First-principles data

GW (G₀W₀@r2SCAN) predicts that GaNbF6 in R-3, no. 148 has a computed E_g (direct) of 6.56 eV, a quasiparticle residue at the top of the valence band of 0.80, a quasiparticle residue at the bottom of the conduction band of 0.79, a computed E_gap with SO coupling of 6.53 eV and a computed SOC-corrected minimum direct gap of 6.53 eV. HSE06 gives RbPb2UBr8 in P2/m a computed E_g (direct) of 2.12 eV. HSE06 predicts that C22H20N6O10Zn in P-1 has a computed E_g (direct) of 3.31 eV and a computed E_gap with SO coupling of 2.90 eV. HSE06 gives AgPuO(PO4) in C2/c, no. 15 a computed E_g (direct) of 2.71 eV. HSE06 predicts that C23H28N2O5 in C2, no. 5 has a computed E_g (direct) of 5.09 eV and a computed E_gap with SO coupling of 4.81 eV. HSE06 predicts that In2S3 in Cmc21, no. 36 has a computed E_g (direct) of 2.32 eV and a computed E_gap with SO coupling of 2.22 eV. As measured, In2S3 (β, I41/amd) has a smallest direct gap of 2.0 eV (300 K, optical) and a band gap of 2.0 eV. HSE06 predicts that RbTl2BiBr6 in R3, no. 146 has a computed E_g (direct) of 3.94 eV, a computed E_gap with SO coupling of 2.97 eV and a computed SOC-corrected minimum direct gap of 3.01 eV. HSE06 predicts that NaTlNiF6 in P-31c, no. 163 has a computed E_g (direct) of 3.87 eV and a computed E_gap with SO coupling of 3.75 eV.